Calculated properties

Formula & Symmetry & System & Functional & Remark & Result \\
\hline
Mg$_2$O$_3$Zn & P$\bar{3}$m1 & - & r2SCAN & - & hole polaron binding energy 348 meV \\
Pd$_3$Sn(100)/LaAsTe(001) & - & - & r2SCAN+rVV10 with HSE06 band edges & this method failed a lab check: a barrier's change between two metals on one substrate & hole Schottky barrier 0.26 eV \\
LaIrAuGa2 & P4/nmm & - & r2SCAN & - & magnitude of e²qQ/h at the Ir site 145 MHz; highest zero-field quadrupole resonance frequency of the Ir nuclei 72.5 MHz; principal EFG component V$_{zz}$ at the Au site 1.28 ×10²¹ V/m²; quadrupole asymmetry parameter for gold 0.00; magnitude of e²qQ/h at the Au site 16.9 MHz; highest zero-field quadrupole resonance frequency of the Au nuclei 8.43 MHz \\
N$_6$Rb$_5$Re$_2$ & C2/c & - & r2SCAN & - & mean atomic volume 23 Å³ per atom \\
Y3Rh9Sn3Si2 & P-62m & holes & HSE06 + SOC & - & S (300 K, doping 1e+18 cm⁻³) -4 μV/K; S (300 K, doping 1e+19 cm⁻³) -4 μV/K; S (300 K, doping 1e+20 cm⁻³) -3 μV/K \\
monoclinic hafnium oxide & P2$_1$/c & (O$_{\mathrm{i}}$–W$_{\mathrm{Hf}}$) defect complex & HSE06 & - & E$_b$ for (W$_{\mathrm{Hf}}$-O$_{\mathrm{i}}$)$^{••••}$ from W$_{\mathrm{Hf}}^{••}$ + O$_{\mathrm{i}}^{••}$ (positive means attraction) -0.86 eV \\
BaSb$_2$Sr$_2$ & P$\bar{3}$m1 & - & r2SCAN+rVV10 and r2SCAN & - & polaron-renormalized hole effective mass 1.2 m0 \\
Cu$_2$S$_2$SiTe$_2$Zn & C2 & - & r2SCAN & - & rms displacement of Cu along the a axis at 298 K 0.119 Å; r.m.s. amplitude of vibration of copper parallel to the b axis at 298 K 0.126 Å; rms thermal displacement of Cu atoms parallel to c at 298 K 0.122 Å; rms displacement of Zn along the a axis at 298 K 0.113 Å; r.m.s. amplitude of vibration of zinc parallel to the b axis at 298 K 0.110 Å; rms thermal displacement of Zn atoms parallel to c at 298 K 0.110 Å \\
Cl$_2$Eu$_3$O$_6$Se$_2$ & C2 & - & r2SCAN+U & - & Weiss temperature θ$_W$ 2.0 K \\
BiO$_6$PtSr & P312 & - & HSE06 & - & calculated electronic band gap 0.6 eV \\
HgK$_2$Se$_2$SnTe$_2$ & Fmm2 & - & r2SCAN+rVV10 & - & magnitude of e²qQ/h at the Hg site 75.2 MHz; highest zero-field quadrupole resonance frequency of the Hg nuclei 40.7 MHz \\
CdO$_6$Sb$_2$ & P$\bar{3}$1m & holes & HSE06 + SOC & - & max. power factor/τ (T = 300 K) 50 ×10¹⁰ W/(m K² s); max. power factor/τ (T = 600 K) 59 ×10¹⁰ W/(m K² s); max. power factor/τ (T = 900 K) 59 ×10¹⁰ W/(m K² s) \\